1. MnAg3Zn4 in P4/mmm: TPSS magnetic moment 0.36 μB per atom
2. HfTa2C in Cmmm, Cmmm-type order, 67% pairs of dissimilar atoms: r2SCAN density of states within about 0.4 eV of the Fermi level 0.464 states/eV per atom
3. KSnS2 in R-3m: PBEsol bulk modulus 40 GPa
4. Sc4IrCo in P4/mmm: MACE-MPA-0 (machine-learned potential) volume 19.6 Å³ per atom
5. Hf2CrMn in Fm-3m, uniaxial [111] strain of -2%: r2SCAN magnetic moment 0.70 μB per atom
6. VMnFeSn in F-43m: HSE06 (remark: doubtful) theoretical band gap 0.94 eV
7. Mo3VTe8 in Pmm2: r²SCAN+rVV10 density of states within about 0.4 eV of the Fermi level 0.345 states/eV per atom, spin polarisation near the Fermi level -11.95 %, shear modulus (Hill average) 25.88 GPa, Young's modulus (Hill average) 63.01 GPa, largest spin moment on one atom 1.247 μB, Poisson's ratio (Hill average) 0.217
8. CoAg in R-3m, pressurized to 8 GPa: HSE06 theoretical band gap 0.00 eV
9. TiAu4 in I4/m, under biaxial strain of +1% in the (001) plane: EAM (force field) energy relative to the unstrained cell 0.655 meV/atom, mean in-plane stress, positive in tension 0.564 GPa
10. LaNi in Cmcm: HSE06 theoretical band gap 0.00 eV; vs experiment: band gap 0 eV (a metal, no gap)
11. ordered Ba0.75Ca0.25Te in P4/mmm: LDA volume 38.4 Å³ per atom
12. SiN2 in Pa-3, +2.4% biaxial strain in the (001) plane: optB86b-vdW (remark: doubtful) hole mass (harmonic mean over directions) 0.725 m_e
13. UH2O4 in Cmce, +2% biaxial strain in the (100) plane: PBEsol static dielectric constant 10.5
14. C14H14N4O6 in P-1, pressurized to 1 GPa: HSE06+D3 longest distance from N to its first shell of neighbours 1.109 Å, change in volume -5.067 %
15. Fe3Pt4Cu in P4/mmm: LDA (remark: doubtful: it includes the strain energy of another functional's geometry) formation energy -0.15 eV per atom
16. Cs3Tl2GaO6 in C2/m, under biaxial strain of -0.75% in the (010) plane: PBEsol volume 16.6 Å³ per atom